DFT results

## Cr3GaN (110) (No. 115)
r2SCAN meta-GGA results
work function Φ: 4.17 eV